DFT results

DFT-PBEsol gives phi-Mn₃Al₁₀ an a-axis lattice constant of 7.451 angstrom and a c lattice constant of 7.723 angstrom. Experimentally, Mn3Al10 (P63/mmc) has a = 7.543, c = 7.898 Å.